Calculated properties

crystal; case; method; remark; total electron ionization (EI) cross-section maximum [Å²]; electron energy at the peak of the ionisation cross section [eV]
gaseous GaF3(CO); name: carbonyltrifluorogallium; binary-encounter-Bethe (BEB) theory on Hartree-Fock orbitals with an ωB97M-V threshold; "not checked against measurements; its ionization threshold is unsure"; 7.75; 120
gaseous BMe(PH3); name: methyl(phosphine)boron; binary-encounter-Bethe (BEB) theory on Hartree-Fock orbitals with an ωB97M-V threshold; "not checked against measurements; a ground state's spin is unsure"; 10.4; 62
gaseous Mo(NMe2); name: (dimethylamido)molybdenum; binary-encounter-Bethe (BEB) theory on Hartree-Fock orbitals with an ωB97M-V threshold; "not checked against measurements; Hartree-Fock's electronic state may differ from DFT's"; 14.3; 68
gaseous MoCp2(OH); name: bis(cyclopentadienyl)(hydroxo)molybdenum; binary-encounter-Bethe (BEB) theory on Hartree-Fock orbitals with an ωB97M-V threshold; "not checked against measurements; Hartree-Fock's electronic state may differ from DFT's"; 28.7; 75
gaseous AlH2(SiH3); name: dihydrido(silyl)aluminium; binary-encounter-Bethe (BEB) theory on Hartree-Fock orbitals with an ωB97M-V threshold; not checked against measurements; 8.79; 56
gaseous TiCl3(NC4H8); name: trichloro(pyrrolidino)titanium; binary-encounter-Bethe (BEB) theory on Hartree-Fock orbitals with an ωB97M-V threshold; "not checked against measurements; Hartree-Fock's electronic state may differ from DFT's"; 23.1; 76
gaseous BCl3(OMe2); name: trichloro(dimethyl ether)boron; binary-encounter-Bethe (BEB) theory on Hartree-Fock orbitals with an ωB97M-V threshold; not checked against measurements; 17.7; 75
gaseous MoO2Cl2(NHMe2); name: dichloro(dimethylamine)dioxomolybdenum; binary-encounter-Bethe (BEB) theory on Hartree-Fock orbitals with an ωB97M-V threshold; "not checked against measurements; Hartree-Fock's electronic state may differ from DFT's"; 19.3; 82
gaseous ZnMe(OCH2CF3); name: methyl(2,2,2-trifluoroethoxo)zinc; binary-encounter-Bethe (BEB) theory on Hartree-Fock orbitals with an ωB97M-V threshold; not checked against measurements; 13.1; 101
gaseous F3NO; name: trifluoramine oxide; binary-encounter-Bethe (BEB) theory on Hartree-Fock orbitals with an ωB97M-V threshold; not checked against measurements; 5.54; 125
gaseous TaO2Cl; name: chlorodioxotantalum; binary-encounter-Bethe (BEB) theory on Hartree-Fock orbitals with an ωB97M-V threshold; "not checked against measurements; Hartree-Fock's electronic state may differ from DFT's"; 9.56; 85
gaseous SbOBr; name: bromooxoantimony; binary-encounter-Bethe (BEB) theory on Hartree-Fock orbitals with an ωB97M-V threshold; not checked against measurements; 9.24; 68
gaseous RhO(OH)2; name: dihydroxooxorhodium; binary-encounter-Bethe (BEB) theory on Hartree-Fock orbitals with an ωB97M-V threshold; "not checked against measurements; Hartree-Fock's electronic state may differ from DFT's"; 9.00; 98
gaseous As(SH)3; name: tris(sulfanyl)arsine; binary-encounter-Bethe (BEB) theory on Hartree-Fock orbitals with an ωB97M-V threshold; not checked against measurements; 15.6; 60
gaseous Ru(NH2); name: amidoruthenium; binary-encounter-Bethe (BEB) theory on Hartree-Fock orbitals with an ωB97M-V threshold; "not checked against measurements; Hartree-Fock's electronic state may differ from DFT's"; 9.76; 70
gaseous SiMe; name: methylsilicon; binary-encounter-Bethe (BEB) theory on Hartree-Fock orbitals with an ωB97M-V threshold; not checked against measurements; 7.42; 56